Computed values

EtSH adsorbed on Si(100)-(2×1), with one OH and one H on each dimer, and every OH on the same side of the row, coverage 0.85 per nm², intact by r2SCAN+rVV10 (remark: not checked against measurements) => binding energy to the surface (negative if bound) -0.56 eV
SiMe3(NMe2) adsorbed on bare α-quartz SiO2(0001), closed by siloxane bridges, coverage 0.70 per nm², intact by rev-vdW-DF2//r2SCAN+rVV10 (remark: not checked against measurements) => binding energy to the surface (negative if bound) -0.47 eV
adsorbed HfCl4 on a fluorinated monoclinic HfO2 (-111) surface carrying 18.3 F atoms per nm², 0.76 intact molecules per nm² by RPBE-D3//r2SCAN+rVV10 (remark: not checked against measurements; partly dissociated, with a bond stretched by over 18%; the surface is metastable, as it has a lower form; a bond of the surface opens) => binding energy to the surface (negative if bound) -0.26 eV
CF2 adsorbed on fluorinated α-Al2O3(0001), with 15.3 bridging F per nm², coverage 0.73 per nm², intact by RPA@PBEsol//r2SCAN+rVV10 (remark: not checked against measurements) => binding energy to the surface (negative if bound) -0.10 eV
SiMe3Cl adsorbed on hydroxylated anatase TiO2(001), with 4.7 terminal OH per nm², 0.78 intact molecules per nm² by ωB97M-V//r2SCAN+rVV10 (remark: not checked against measurements; the real surface's reconstruction is left out) => binding energy to the surface (negative if bound) -0.63 eV
SiCl2/H(1 ML, fcc)/Ru(0001), 0.99 intact molecules per nm² by rev-vdW-DF2 (remark: not checked against measurements; a bond of the surface opens) => binding energy to the surface (negative if bound) -2.03 eV
Al(acac)(CH3)2 adsorbed on Mo(321), acac: acetylacetonate by r2SCAN+rVV10//rev-vdW-DF2 (remark: the same calculation in rev-vdW-DF2 missed its lab check; some starts fell apart, so it may be short-lived) => ΔE_ads (negative for stable adsorption) -4.12 eV, formation energy w.r.t. Al(s) + CH4(g) + H2O(g) + H2(g) 1.25 eV